fluorinated monoclinic HfO2(-111), with 18.3 F per nm², ligand transfer F* + SnCl4 → Cl* + SnFCl3, which hands Cl to a top Hf atom (originally bonded to 5 F and 3 O), 1.31 nm² cell by ωB97M-V//r²SCAN+rVV10 (remark: not checked against measurements; the starting site has a lower form; the surface is metastable, as it has a lower form) → adsorption energy before reaction (negative if bound) -0.60 eV, reaction energy at infinite separation of both reactants and products 0.74 eV, reaction energy before product desorption, relative to the separated reactants -0.51 eV, energy to desorb the gaseous product 1.25 eV
amorphous In-Ga-Zn oxide (In:Ga:Zn = 1:1:4), Zn atom (neighbours O at 1.96, 1.98 and 1.99 Å; H at 1.64 Å; nearest metal Zn at 2.97 Å; 1.64 Å from the defect) at interstitial H (charge -1; as H on metal; nearest metals Zn at 1.6 Å, Zn at 1.7 Å, Ga at 3.0 Å, Ga at 3.1 Å and Zn at 3.6 Å) by HSE06 on r²SCAN geometries (remark: such values missed their lab check; a learned potential made the glass; usually not the lowest form at this charge) → ⁶⁷Zn C_Q -6.1 MHz, electric field gradient asymmetry parameter 0.69
Cd1 Te1, iridium substituting for cadmium (IrCd) by r²SCAN+rVV10 (remark: this charge state isn't settled) → iridium Bader net charge at a total defect charge of +1 -0.24 e
cubic Sc2O3, scandium monovacancy (VSc), 6-fold O-coordinated Sc site, mean distance 2.12 Å, total magnetic moment 0 μB for q = -1 and 1 μB for q = -2, metastable configuration for q = -2 by DD-r²SCAN (remark: one charge is never the lowest (negative U); a lower electronic state was found; such values missed their lab check) → Franck–Condon relaxation energy in charge state -1 after a vertical transition from charge state -2 2.79 eV, Franck–Condon relaxation energy in charge state -2 after a vertical transition from charge state -1 4.34 eV
the aqueous cleavage of the Si-N bond of SiF3-N(SiH3)2 (a cluster model of silicon nitride) by acid hydrolysis with H3O⁺, no further explicit waters, etchant at 1 mol/L, associative path by DLPNO-CCSD(T)/CBS//B3LYP-D4 plus ωB97M-V/SMD solvation (remark: this method missed its lab check; with so few waters the barrier may be far off; ωB97M-V's Si-N barriers are far below those from measured etch rates) → overall free-energy barrier ΔG‡ (25 °C, largest climb from the reactants or any earlier minimum) 96.0 kJ mol⁻¹, log10 of the per-bond transition state theory rate in s⁻¹ at 25 °C in 1 M etchant -4.0
Ga vacancy point defect near the junction of GaN(0001) and Al0.5Ga0.5N lattice-coherent with it in the plane, d = 3.6 Å from interface 1 into GaN, (0001) Ga-face of GaN abutting Al0.5Ga0.5N, NN: 4 N by DFT-HSE06 (remark: one site in one model; a broken-symmetry spin state) → total spin magnetisation in charge state +1 0.00 μB, shortest N···N separation across the vacancy, charge state +1 3.59 Å, maximum Hirshfeld spin moment on a single atom (N), charge state +1 0.76 μB
Ga1 N1, pair made of calcium substituting for gallium and boron substituting for gallium (CaGa–BGa), charge -1, atom: B with 3 N at 1.46 to 1.56 Å, part of the defect by r²SCAN ΔSCF (remark: such values missed their lab check, which had only other elements) → B 1s BE shift referenced to the boron-on-gallium defect with charge 0 -0.74 eV, B 1s BE shift due to initial-state effects, relative to the B-on-Ga defect at q = 0 -0.83 eV, final-state screening term in ΔEB(B 1s) relative to B_Ga(q = 0) 0.09 eV
As1 Ga1, tantalum interstitial defect (Ta_{i}), charge +1, spin 1, about C3v symmetry, nucleus: Ta with 4 Ga at 2.52 to 2.70 Å and 6 As at 2.83 to 2.89 Å, part of the defect and with the most spin by PBEsol on HSE06 geometries (remark: transition-metal guests' couplings missed their lab check; the orbital term is left out, and may be large; the isotropic part lacks core polarization) → axial component b of the ¹⁸¹Ta hyperfine tensor (A∥ = A_iso + 2b) -17.8 MHz
clean GaSb (110) facet, reaction Sb(CH3)3(g) → Sb(CH3)2* + CH3* (dissociative adsorption; Sb(CH3)2 goes to the Sb atom and CH3 to the Ga atom) at two bonded surface atoms (bare Ga and bare Sb), in-plane supercell area 1.58 nm² by rev-vdW-DF2//r²SCAN+rVV10 (remark: r2SCAN+rVV10 missed its lab check on barriers; a higher saddle may lie on the way) → barrier height referenced to the adsorbed state 1.73 eV, relative energy of the transition state (zero = separated reactants) 0.88 eV, energy barrier of the reverse step 2.01 eV
amorphous InGaZnO4 with 6.9 OH per nm², band of the Ga-O stretch of O bonded to Ga and W (one mode per cell) at the reacting site before the step O-H* + O-WF5* → (O)2WF4* + HF (earlier: WF6 binds at O-H and loses F as HF), 1.2 nm² cell by rev-vdW-DF2 (remark: one small patch, and a learned potential made the glass) → avg. bond length (stretching bonds) 1.916 Å
gaseous SnHI, name: hydridoiodotin by G0W0@ωB97X-D3(BJ)//ωB97X-D3(BJ) (remark: not checked against measurements) → BE of occupied level 2 (levels counted from the highest, degeneracies grouped) 9.9 eV, BE of occupied level 3 (levels counted from the highest, degeneracies grouped) 11.1 eV, BE of occupied level 4 (levels counted from the highest, degeneracies grouped) 15.5 eV, BE of occupied level 5 (levels counted from the highest, degeneracies grouped) 20.9 eV
Ga on In's site beside a vacancy of Se in free-standing monolayer InSe by DFT-HSE06 (remark: such sites, shapes and spins missed their lab check) → total magnetic moment (spin only) in charge state 0 0.0 μB, nearest-neighbour Ga–Se distance in charge state 0 2.42 Å, Bader charge of the Ga atom in charge state 0 0.61 e, total magnetic moment (spin only) in charge state -1 1 μB, nearest-neighbour Ga–Se distance in charge state -1 2.50 Å, Bader charge of the Ga atom in charge state -1 0.43 e
gaseous SiF, name: fluorosilylidyne radical by binary-encounter-Bethe (BEB) theory on G0W0 levels//ωB97X-D3(BJ) (remark: this method missed its lab check) → peak value of the total electron ionisation cross-section Q_ion 4.66 Å²
freestanding (111)-oriented monoclinic ZrO2 (P21/c) thin film with a thickness of 6 cation layers, clean surfaces, 1 substitutional Ge for Zr in a 49 Å² lateral cell, dopants in the second cation layer by r²SCAN+rVV10 (remark: not checked against measurements; the k-mesh can miss a band edge) → E_vac − E_VBM at the surface closest to the dopants 7.10 eV, ionization energy at the surface far from the dopants 6.97 eV, electron affinity Eea of the film face nearer the dopant atoms 3.04 eV, χ (surface far from the dopants) 2.91 eV, calculated band gap (counting any surface states) 4.05 eV
Cu [Fm-3m], (111) cleavage with S replacing Cu atoms at the fracture plane, 9.04 S atoms/nm² (1 per 2 primitive in-plane cells), charge-neutral supercell, cleavage plane between atomic layers 2.06 Å apart, S in the crystal prior to cleavage by DFT-r2SCAN → partial charge on sulfur from Bader analysis -0.55 e, minimum S-Cu distance 2.242 Å, out-of-plane expansion at the sheet 0.44 Å
reaction Ti(N(CH3)2)4* → Ti(CH3NCH2)(N(CH3)2)3* + H* on Si/Ti-terminated Ti5Si3(0001) by rev-vdW-DF2 (remark: this method puts whole depositions too far uphill; the program warned about an electronic state) → ΔE of reaction with adsorbates at infinite separation -1.10 eV
a shorted capacitor of polar (Pca21) Hf0.5Zr0.5O2 (001) between RuAl(110) electrodes, 8 cation planes thick, ordered alloy, CsCl-type RuAl strained to fit the film, abrupt single-domain model, polarization counted from cubic fluorite, with 1/2 F added for each outermost cation at its top interface by LDA on r²SCAN+rVV10 geometries (remark: not checked against measurements; such voltages were far off in lab checks, mostly with the wrong sign) → Vbi at D = 0 (top electron barrier minus bottom) 0.14 V
Ta(CH3O)4(NH2)(ads) → Ta(CH3O)4(NH)(ads) + H(ads) on ε-TaN(10-11) (N termination) by rev-vdW-DF2 (remark: this method puts whole depositions too far uphill; a bond is so stretched that an adsorbate may be little more than its pieces) → ΔE of reaction with adsorbates at infinite separation -1.03 eV
a-As2Se3, reaction Se-Se + H2 → Se-H + H-Se of one molecule with one Se-Se bond, at the bond with the most stable TS found by r²SCAN on r²SCAN+rVV10 geometries (remark: barely checked against measurements; a learned potential made the glass; probably about 0.2 eV too low, to judge by coupled cluster on molecules) → energy barrier relative to the most stable pre-reaction complex at the bond 1.27 eV
hexagonal La2O3 [P-3m1], pair made of an oxygen self-interstitial and germanium substituting for lanthanum (O_{i}–Ge_{La}), charge 0, spin 1/2, about C1 symmetry, nucleus: O with 1 O at 2.19 Å and 5 La at 2.49 to 2.88 Å, with the most spin by DFT-HSE06 (remark: this charge is never the stable one) → ¹⁷O A_iso -88.2 MHz, ¹⁷O anisotropic HFCC A_aniso (A∥ = A_iso + 2A_aniso) -87.6 MHz, ¹⁷O quadrupole coupling constant -9.37 MHz, asymmetry parameter η 0.08, N↑ − N↓ in the atom's Voronoi cell 0.571 electrons, atomic s spin population ρs (PAW sphere) 0.015 electrons
clean α-Al2O3(1-102) surface, ordered monolayer of the phosphonic acid C4H11O3P (R-PO(OH)2 → RPO3H* + H*, R = butyl, H* on a surface anion), Γ = 4.11 molecules nm⁻², 1/cell by rev-vdW-DF2 (remark: this kind of calculation missed its lab check; such tilts were far too large) → polar angle of the tail axis measured from the substrate normal 41 deg
pristine (110) face of RuAl, ordered monolayer of the thiol C12H23F3S (R-SH → RS* + ½ H2, R = 12,12,12-trifluorododecyl), Γ = 3.19 molecules nm⁻², 2/cell by rev-vdW-DF2 (remark: this kind of calculation missed its lab check; r2SCAN+rVV10's magnetism here may be an artefact; such tilts were far too large) → mean chain tilt from the substrate normal 56 deg
reaction Zr(CH3)(Cp)* → Zr(Cp)* + CH3* on Al-terminated D023-ZrAl3(110) by RPBE//rev-vdW-DF2 (remark: this method puts whole depositions too far uphill) → ΔE of reaction with adsorbates at infinite separation -0.31 eV
the reaction H2* → 2 H* on Al/Rh-terminated RhAl(110) precovered with 15.8 Al per nm², 1.01 nm² cell by r²SCAN+rVV10//rev-vdW-DF2 (remark: the same calculation in rev-vdW-DF2 missed its lab check on clean surfaces' barriers; the surface itself rearranges; it binds differently on the clean surface) → transition-state energy relative to that on the clean surface, both referenced to the gas phase 1.62 eV
bare Ge(111), with adatoms and rest atoms (2×2), recoil ejection of Ge from the surface, kick along the outward normal to the Ge atom, which has 4 Ge-Ge bonds to the surface and is outermost, 1.66 nm² cell at 0 K by r²SCAN molecular dynamics (remark: not checked against measurements) → estimated final outward KE of ejected Ge following a recoil of 5.939 eV 0.41 eV, estimated final outward KE of ejected Ge following a recoil of 7.18 eV 1.90 eV
clean (10-10) AlN, reaction N2H4(g) → NH2* + NH2* (dissociative adsorption; NH2 goes to the Al atom and NH2 to the N atom) at two top atoms that face each other across a trough (bare Al and bare N), A_cell = 1.23 nm² by transition-state theory on RPBE//r²SCAN+rVV10 (remark: r2SCAN+rVV10 missed its lab check on barriers) → log10 reaction rate (s⁻¹ per free site, from the gas, 1 Torr, 1100 °C) 1.1, log10 reaction rate (s⁻¹ per free site, from the gas, 1 Torr, 1350 °C) 1.4, log10 reaction rate (s⁻¹ per free site, from the gas, 1 Torr, 1600 °C) 1.8, base-10 log of the elementary-step rate constant, in s⁻¹, from the adsorbed initial state at 1100 °C 7.0, base-10 log of the elementary-step rate constant, in s⁻¹, from the adsorbed initial state at 1350 °C 8.3, base-10 log of the elementary-step rate constant, in s⁻¹, from the adsorbed initial state at 1600 °C 9.2
substitutional nitrogen (N_O) with additional hydrogen near the a-Al2O3/a-InGaZnO4 heterointerface, 6.6 Å deep in a-InGaZnO4, measured from interface 2 by TASK (remark: one site in one model; shallow levels aren't counted; the passivant doesn't stay bonded at the defect; includes a wider rearrangement of the stack; a more oxidized form may be more stable; its depth differs with its charge) → stable charge state at the VBM of amorphous InGaZnO4 6 e, charge state of lowest formation energy at the conduction band minimum of amorphous InGaZnO4 0.00 e
clean InP(110), neutral B atom on In's site, 1.47 nm² cell by r²SCAN+rVV10 → Bader partial charge on boron in the outermost atomic layer 0.43 e, Bader partial charge on boron in the 2nd atomic layer 0.54 e, B Bader charge, third atomic layer 0.54 e, Bader charge of B in layer 4 0.55 e, net atomic charge of B from Bader analysis, sixth layer 0.54 e
ordered ZnSe0.25S0.75 [P-43m], gold substituting for zinc (AuZn), alloy with ordered site occupancies by DFT-HSE06 (remark: spin-orbit coupling matters here, and is left out; less sure for a partly filled d or f shell; the host's gap may be too narrow) → donor level (0/+) above Ev 0.26 eV, donor level (0/+) below Ec 2.78 eV, acceptor level (−/0) above Ev 1.00 eV, acceptor level (−/0) below Ec 2.03 eV
an extra Rh atom in amorphous SiOₓ with x = 1.75, mean over cells' lowest sites by DD-PBE0 on r²SCAN geometries (remark: not checked against measurements; the glass is a bond-switching model) → double donor level (+/2+) above Ev 1.39 eV, donor level (0/+) above Ev 3.98 eV, acceptor level (−/0) above Ev 4.62 eV
a single In adatom at an A step (with a square microfacet) of Co(0001) by RPBE (remark: the same calculation in r2SCAN+rVV10 missed its lab check on barriers) → energy barrier for adatom hops across the upper terrace 0.010 eV, energy barrier for hops parallel to the step, at its lower edge 0.119 eV, step-descent barrier by hopping, from the upper step edge 0.305 eV, ES barrier for descent by hopping, E_saddle(step) − E_saddle(terrace) 0.295 eV, interlayer diffusion barrier by the exchange (push-out) mechanism, from the upper step edge 0.721 eV, Ehrlich–Schwöbel barrier via atomic exchange (saddle-point energy at the step minus that on the terrace) 0.711 eV
Sn-doped t-ZrO2 (P42/nmc, 6.25% Sn on cation sites), -2% biaxial strain relative to the polar phase's (111) plane, lowest-energy orientation for this phase, one Zr30Sn2O64 SQS cell by HSE06 on r²SCAN+rVV10 geometries (remark: the same calculation in r2SCAN+rVV10 missed its lab check) → energy relative to the polar o-phase (Pca2_1) film 3.1 meV per formula unit